First-principles data

Within r²SCAN, orthorhombic GeSiO₄ in No. 20 is found to have a lattice parameter along the a axis of 7.034 Å, a lattice parameter b of 7.046 Å and a c-axis length of 6.939 Å.
A (101̄0)-oriented surface of Mn₂Sc Laves phase (12.6 Å film) was studied in r²SCAN (remark: doubtful), where its vacuum work function equals 3.25 eV.
Within WC, A15 Nb3Ga in Pm-3n is found to have a density of electronic states g(E) within roughly 0.4 eV on either side of the Fermi level of 1.300 states/eV per atom.
Within PBE+D3(BJ), a 2D sheet of monoclinic Sn₂TiSe₆ in No. 12 (1 layer) is found to have a ΔH_f of -0.46 eV atom⁻¹.
Within GGA-PBE, orthorhombic NiPtGe in No. 59 is found to have a density of electronic states g(E) within roughly 0.2 eV on either side of the Fermi level of 0.517 states/eV per atom.
A (1 1 0)-oriented surface of L10 PtCo in No. 123 (3.8 Å film) was studied in rVV10, where its magnetic moment equals 1.27 Bohr magnetons per atom.
tetragonal Ni₃Ru₃ZrSc in No. 115 was studied in RPBE (remark: doubtful: it includes the strain energy of another functional's geometry), where its ΔH_f equals -0.21 eV atom⁻¹.
Within PET-OMat-S (machine-learned potential), Ti2PdZn in P4mm is found to have a B_0 of 125 GPa.